First-principles data

According to rev-vdW-DF2, an adlayer of HCOO on Mo(110) (1.12 nm² cell) (remark: lies above a mixture of thinner and denser layers in rev-vdW-DF2) has a work function (5.3 per nm²) of 4.03 eV, a mean Bader charge per adsorbate (5.3 per nm²) of -1.04 e, a work function (8.9 per nm²) of 5.03 eV and a mean Bader charge per adsorbate (8.9 per nm²) of -0.75 e. At the rev-vdW-DF2//r2SCAN+rVV10 level, Cl-covered Cu(110) at a coverage of 2.8 Cl atoms/nm², starting from the clean surface (simulation cell with a 0.72 nm² cross-section parallel to the surface) (remark: r2SCAN+rVV10 missed its lab check on level shifts) shows a work function of 5.48 eV and a change in work function from the unmodified surface of 0.75 eV. At the r2SCAN level, a self-supporting film (orientation (0001), thickness 1.07 nm) of hexagonal Ru [P6₃/mmc] (5 layers of atoms, upper face decorated with ordered nitrogen adatoms at an areal density of 7.9 nm⁻²) (remark: this method missed its lab check on elements' work functions) shows a work function (mean of the top and bottom faces) of 5.48 eV. At the RPBE on rescaled r2SCAN geometries level, a self-supporting film (orientation (110), thickness 1.09 nm) of cubic Ir [Fm3̄m] (8 layers of atoms, upper face decorated with ordered chlorine adatoms at an areal density of 9.5 nm⁻²) (remark: this method missed its lab check on elements' work functions) shows a work function (mean of the top and bottom faces) of 5.23 eV. At the PBEsol on rescaled r2SCAN geometries level, an isolated [001] wire in vacuum, 0.56 nm in diameter, of orthorhombic TiSi₂ [Fddd] (a < b < c setting, 15 atoms per wire unit cell, composition Ti₅Si₁₀) (remark: this method missed its lab check on elements' work functions; partly reconstructed from the ideal cut) shows a work function of 4.25 eV.